First-principles data

| compound | system | theory | net spin on all the C atoms [electrons] | net spin on all the Ge atoms [electrons] | net spin on all the S atoms [electrons] |
|---|---|---|---|---|---|
| diamond (carbon) | pair made of a substitutional germanium dopant and a substitutional sulfur dopant, spin-1/2 center with charge -1, near-Cs symmetry | PBEsol on HSE06 geometries | 0.76 | 0.01 | 0.23 |